Calculated properties

The scandium–fluorine complex (ScMg–FO) in MgO (magnesia) (charge 0, spin 1, about Cs symmetry, nucleus: Sc with 5 O at 2.19 to 2.26 Å and 1 F at 2.34 Å, part of the defect and with the most spin) was studied in HSE06 (remark: transition-metal guests' couplings missed their lab check; the ground state is unsure; the orbital term is left out, and may be large), where its ⁴⁵Sc HFC principal component Aii (smallest by absolute value) equals 37.4 MHz, its intermediate-magnitude principal value of the ⁴⁵Sc hyperfine tensor equals 83.2 MHz, its principal ⁴⁵Sc hyperfine coupling constant (largest in magnitude) equals 106 MHz and its core-polarization contribution to the ⁴⁵Sc isotropic hyperfine coupling constant equals -78.4 MHz.
Sc on Si's site next to interstitial C in 4H-SiC (P63mc) (4H polytype, charge 0, spin 1/2, on the quasi-cubic site of Si, about Cs symmetry, nucleus: Sc with 6 C at 2.09 to 2.61 Å, part of the defect, 2.34 Å from the atom with the most spin) was studied in HSE06 (remark: transition-metal guests' couplings missed their lab check), where its ⁴⁵Sc HFC principal component Aii (smallest by absolute value) equals -16.5 MHz, its intermediate-magnitude principal value of the ⁴⁵Sc hyperfine tensor equals -34.5 MHz, its principal ⁴⁵Sc hyperfine coupling constant (largest in magnitude) equals -47.1 MHz and its core-polarization contribution to the ⁴⁵Sc isotropic hyperfine coupling constant equals -19.5 MHz.